DFT results

monoclinic In3Ga3Al2Sb8 in #8, neutral antimony vacancy defect (next to 4 Ga), simulation box of 48 atoms
functional: r2SCAN meta-GGA
theoretical gap between filled and empty levels: 0.000 eV

A15 Nb3In, gold-on-indium substitution, 25% Au-doped
functional: r2SCAN meta-GGA
lattice constant a: 5.283 Å
mean distance from the doped site to its 12 nearest neighbours: 2.951 Å
change in volume per atom: -1.503 %

tetragonal NiTa2O6 in #136, indium-on-tantalum substitution, 1 in every 8 substituted
functional: r2SCAN meta-GGA
substitution energy: 7.50 eV

KTaO3 in Pm-3m, Pt substituting for Ta, 1 in 7
functional: r2SCAN meta-GGA
substitution energy: 10.60 eV

monoclinic LiSeAsS in #8, (010) surface, t_film = 5.3 Å
functional: HSEsol
electron affinity: 3.94 eV

tetragonal Ru8GeSi7 in #123
functional: optB88-vdW
remark: doubtful: it includes the strain energy of another functional's geometry
energy of formation: -0.41 eV per atom

tetragonal ScCoAl5 in #123, neutral aluminum-on-scandium antisite, relative to the pure elements, supercell of 28 atoms
functional: HSE06 hybrid DFT
remark: doubtful: it includes the strain energy of another functional's geometry
defect formation energy: 3.19 eV

tetragonal LaPd4Ag2 in #139, gold-on-silver substitution, 1 in every 8 substituted
functional: r²SCAN+D3(BJ)-ATM
substitution energy: -0.38 eV

TiNbC2 in P4/mmm, (110) surface, 8.8 Å film
functional: optB88-vdW
theoretical band gap: 0.00 eV

Mn2CoB2 in Cmmm, Pd substituting for Co, 1 in 6
functional: DFT (PBEsol)
density of states within about 0.4 eV of the Fermi level: 0.772 states/eV per atom
spin polarisation near the Fermi level: -1.25 %
net spin moment of the cell: 28.32 μB
largest spin moment on one atom: 1.836 μB

triclinic Zr2Pd3Te10 in #2, neutral palladium-on-tellurium antisite (site 1 of 5), simulation box of 30 atoms
functional: MS-B86bl
density of states within about 0.4 eV of the Fermi level: 0.421 states/eV per atom

trigonal Hf6VAs2 in #157, niobium-on-hafnium substitution (12-fold site), 1 in every 18 substituted
functional: HSE06 hybrid DFT
density of states within about 0.4 eV of the Fermi level: 0.513 states/eV per atom

KPb2C2O6F in P63/mmc, sheet, 2 layers
functional: vdW-DF-C09
hole mass (harmonic mean over directions): 1.802 m_e

tetragonal YScAgCu in #99, (110) surface, t_film = 7.2 Å
functional: r²SCAN+SOC
work function: 3.34 eV

monoclinic Hf3VO8 in #12
functional: HSE06 hybrid DFT
remark: doubtful
theoretical widest gap near the Fermi level: 2.756 eV

rhombohedral HfZr3O in #166, fluorine-on-oxygen substitution, 1 in every 7 substituted
functional: r2SCAN meta-GGA
substitution energy: 1.98 eV

rhombohedral MgVN2 in #166, (10-10) surface, t_film = 6.7 Å
functional: r²SCAN+D3(BJ)-ATM
ionization potential: 4.44 eV

trigonal Nb3TiC2Ge2 in #156, (11-20) surface, t_film = 4.7 Å
functional: r2SCAN meta-GGA
mean distance to the nearest neighbour: 2.222 Å
distance between the film's outermost nuclei: 3.604 Å
shortest distance between two atoms: 2.035 Å

ilmenite-type ZnGeO3 in R-3, Te substituting for Zn, 1 in 8
functional: DD-RSH-CAM
theoretical gap between filled and empty levels: 2.648 eV

monoclinic Ag2HgGeS3Te in #8, (010) surface, t_film = 12.0 Å
functional: r2SCAN meta-GGA
surface energy: 0.28 J/m²

CdHg3Se3Te in R3m, neutral Se vacancy, 32-atom cell, from the pure elements
functional: r²SCAN+D3(BJ)
defect formation energy: 1.55 eV

YbAu3 in Pmmn, (001) surface, 15.6 Å film
functional: HSE06 hybrid DFT
remark: doubtful: it includes the strain energy of another functional's geometry
surface energy: 0.77 J/m²

orthorhombic Ti2VPd in #40
functional: DFT (PBEsol)
density of states within about 0.4 eV of the Fermi level: 1.061 states/eV per atom

monoclinic Y2Sc4O9 in #8, neutral scandium-on-yttrium antisite (site 2 of 2), simulation box of 30 atoms
functional: HSE06 hybrid DFT
theoretical widest gap near the Fermi level: 5.305 eV
theoretical gap between filled and empty levels: 5.305 eV